DFT results

(100) CuAlGeTe₄ surface (I4̄) | DFT (r2SCAN) | ionization potential: 4.7 eV
BeSnAsP (Cc), temperature: 300 | hybrid DFT (HSE06) | lattice thermal conductivity in its best direction at 300 K by the Boltzmann equation in HSE06: 32.16 W/(m K) | mean lattice thermal conductivity with one isotope of each element at 300 K by the Boltzmann equation in HSE06: 32.73 W/(m K) | share of the heat-carrying phonons' scattering that is by four-phonon collisions at 300 K by the Boltzmann equation in HSE06: 5.0 % | free path beyond which half of the heat is carried at 300 K by the Boltzmann equation in HSE06: 516.0 nm | lattice thermal conductivity along a at 300 K by the Boltzmann equation in HSE06: 30.58 W/(m K) | lattice thermal conductivity along b at 300 K by the Boltzmann equation in HSE06: 30.40 W/(m K)
(213̄0) Zr₅CuBi₃ surface (P6₃/mcm) | r²SCAN+rVV10 | surface energy: 1.4 J/m²
Zn2PN3 (Cmc21) | a fit to the RPA's screening (on r²SCAN's bands) | inverse range of the screening: 1.47 Å⁻¹
rutile SnO₂ | r²SCAN+rVV10 | holes' least distance to the next band, among the states near their edge: 0.64 eV | hole mass in the lightest direction: 1.44 mₑ | hole mass in the heaviest direction: 1.90 mₑ | distance from the holes' edge to the other spin's: 0.00 eV | holes' distance to the next band at their edge: 0.77 eV
InGeTe₃ (P3̄1m) | r²SCAN with independent particles and HSE06's gap, where absorption reaches 1 per μm (remark: by direct transitions alone, 0.81 eV above the indirect gap) | photon energy at which absorption reaches 1 per μm: 1.48 eV
Mg₂SiO₄ (P3̄m1) | hybrid DFT (HSE06) | lattice thermal conductivity along a at 300 K by the Boltzmann equation in HSE06: 5.09 W/(m K) | lattice thermal conductivity along b at 300 K by the Boltzmann equation in HSE06: 5.09 W/(m K) | lattice thermal conductivity along c at 300 K by the Boltzmann equation in HSE06: 12.83 W/(m K) | free path beyond which half of the heat is carried at 300 K by the Boltzmann equation in HSE06: 15.3 nm | mean lattice thermal conductivity with one isotope of each element at 300 K by the Boltzmann equation in HSE06: 7.83 W/(m K) | share of the heat-carrying phonons' scattering that is by four-phonon collisions at 300 K by the Boltzmann equation in HSE06: 7.6 % [measured: Mg2SiO4 (forsterite, Pnma): thermal conductivity 3 W/(m K) (ceramic, 298 K), thermal conductivity 3.35 W/(m K) (298 K, substrate ceramic)]
chalcopyrite LiInTe₂ | r²SCAN+rVV10 | energy of formation: -0.7 eV per atom
wurtzite-stannite Cu₂ZnSiSe₄ | HSE06 with independent particles, at long wavelengths | long-wave birefringence by independent particles on HSE06's bands: 0.062 | long-wave refractive index by independent particles on HSE06's bands: 2.59
(101̄1) TiVGaN surface (P3̄m1) | DFT (r2SCAN) | surface energy: 1.9 J/m²
SiTe (Pnma) | r²SCAN+rVV10 | shear modulus: 13 GPa | Young's modulus: 34 GPa
Nb₃Cr₃N (Fd3̄m) | DFT-PBEsol | bulk modulus: 262 GPa
La₄Ir₂I₃ (P3̄m1) | isotropic Eliashberg theory in r²SCAN | superconducting temperature by isotropic Eliashberg theory in r2SCAN: 1.0 K
alpha-Sr2V2O7 (P-1) | DFT (r2SCAN) | shear modulus: 25 GPa | Young's modulus: 67 GPa
MnCoGa (P3m1) | DFT (r2SCAN) | volume: 12 Å³ per atom
PbY2Si2Se8 (Cc) | r²SCAN, of the electrons alone, at long wavelengths | birefringence: 0.078 | refractive index: 2.720